First-principles data

crystal  symmetry  system  theory  remark  E$_{sol}$ relative to the pure solute element [eV]
cubic AlTi$_{3}$N$_{4}$  Pm$\bar{3}$m  dilute Mg dopant  r2SCAN meta-GGA  it replaces Al; with a chemical potential of -2.23 eV for the replaced atom  -3.69
antiperovskite Mn4N  Pm-3m  dilute Cu solute  r2SCAN meta-GGA  it replaces Mn; with a chemical potential of -0.04 eV for the replaced atom  -0.22